The (10-11) surface of β-AgBiSe2 (a half-occupied layer of Ag termination above Se) was studied in DFT-r2SCAN, where its outward shift δz of outer Ag atoms with respect to mid-slab equals -1.27 Å. Within DFT-r2SCAN, the (011) surface of orthorhombic hafnium titanium nitride (HfTi2N2) (Immm) (Ti termination above N) is found to have an outward shift δz of outer Ti atoms with respect to mid-slab of -0.11 Å. Within r2SCAN+rVV10, the (010) surface of monoclinic barium antimonide (Ba2Sb3) (P2_1/c) (Sb termination above Sb (out of BaSb), Ba (out of BaSb) and Sb) is found to have an outward shift δz of outer Sb atoms with respect to mid-slab of -0.31 Å. The (001) surface of CaMgSi2O6 diopside (a half-occupied layer of O termination above O) was studied in DFT-r2SCAN, where its outward shift δz of outer O atoms with respect to mid-slab equals -0.45 Å. Within DFT-r2SCAN, the (001) surface of Zr3Fe (C2/m) (ending in Zr over Fe) is found to have an outward shift δz of outer Zr atoms with respect to mid-slab of -0.31 Å. The (10-10) surface of hexagonal titanium tantalum gallium carbide (TiTaGaC) (P6_3mc) (Ga (out of TiTaGa) termination above TiTa (out of TiTaGa) and 2 C) was studied in DFT-r2SCAN, where its outward shift δz of outer Ga atoms with respect to mid-slab equals -0.25 Å. The (11-20) surface of Sr6CaSn(BO3)6 (R-3) (ending in O over half a plane of Sr and Sr) was studied in DFT-r2SCAN, where its outward shift δz of outer O atoms with respect to mid-slab equals -0.04 Å. Within DFT-r2SCAN, the (100) surface of ZrNF (P21/c) (ending in F over Zr) is found to have an outward shift δz of outer F atoms with respect to mid-slab of -0.12 Å. Within DFT-r2SCAN, the (100) surface of tetragonal intermetallic Sr4ZnIn3 (P4/mmm) (a half-occupied layer of Sr termination above ZnIn3) is found to have an outward shift δz of outer Sr atoms with respect to mid-slab of -0.23 Å. Within DFT-r2SCAN, the (001) surface of monoclinic barium magnesium silicide (Ba2Mg3Si4) (C2/m) (Si termination above Ba) is found to have an outward shift δz of outer Si atoms with respect to mid-slab of -0.03 Å. The (20-1) surface of monoclinic Sr2Ca(BO3)2 (C2/m) (O termination above B) was studied in DFT-r2SCAN, where its outward shift δz of outer O atoms with respect to mid-slab equals -0.90 Å. The (010) surface of monoclinic palladium gold fluoride (PdAuF4) (C2/c) (a half-occupied layer of Au termination above 2 F) was studied in DFT-r2SCAN, where its outward shift δz of outer Au atoms with respect to mid-slab equals -1.41 Å. Within DFT-r2SCAN, the (101) surface of tetragonal HfCuSiAs (P4/nmm) (As termination above CuSi) is found to have an outward shift δz of outer As atoms with respect to mid-slab of 0.14 Å. The (010) surface of orthorhombic tin sulfide (SnS) (Cmcm) (Sn termination above S) was studied in r2SCAN+rVV10, where its outward shift δz of outer Sn atoms with respect to mid-slab equals 0.00 Å. The (110) surface of L12 FePt3 (Pm-3m) (ending in half a plane of FePt over 2 Pt) was studied in DFT-r2SCAN, where its outward shift δz of outer Fe atoms with respect to mid-slab equals -0.25 Å and its outward shift δz of outer Pt atoms with respect to mid-slab equals -0.16 Å. Within DFT-r2SCAN, the (111) surface of cubic intermetallic NiCu3 (Pm-3m) (NiCu3 termination above NiCu3) is found to have an outward shift δz of outer Cu atoms with respect to mid-slab of -0.01 Å and an outward shift δz of outer Ni atoms with respect to mid-slab of -0.06 Å. The (11-20) surface of rhombohedral strontium nickel oxide (Sr4NiO6) (R-3c) (2 Sr termination above 2 O) was studied in r2SCAN+U, where its outward shift δz of outer Sr atoms with respect to mid-slab equals -0.20 Å. The (001) surface of orthorhombic intermetallic SrRhPt (Imma) (a half-occupied layer of Rh termination above Sr) was studied in DFT-r2SCAN, where its outward shift δz of outer Rh atoms with respect to mid-slab equals -0.22 Å. The (010) surface of ScGa2 (Cmmm) (ending in Ga over Sc) was studied in DFT-r2SCAN, where its outward shift δz of outer Ga atoms with respect to mid-slab equals -0.16 Å. The (011) surface of Ba2SiSe4 (P21/m) (ending in Ba over 2 Se) was studied in r2SCAN+rVV10, where its outward shift δz of outer Ba atoms with respect to mid-slab equals -0.38 Å. Within DFT-r2SCAN, the (110) surface of cubic ReO3 (Pm-3m) (a half-occupied layer of O termination above ReO) is found to have an outward shift δz of outer O atoms with respect to mid-slab of 0.00 Å. The (111) surface of BaSe2 (C2/c) (ending in Se over Ba, Se and Se) was studied in r2SCAN+rVV10, where its outward shift δz of outer Se atoms with respect to mid-slab equals 0.10 Å. Within r2SCAN+rVV10, the (010) surface of Ca4BiNTe (Cmcm) (ending in 2 Ca over BiTe) is found to have an outward shift δz of outer Ca atoms with respect to mid-slab of -0.07 Å. The (001) surface of LuNi2Si2 (I4/mmm) (ending in half a plane of Lu over Si) was studied in DFT-r2SCAN, where its outward shift δz of outer Lu atoms with respect to mid-slab equals -0.36 Å.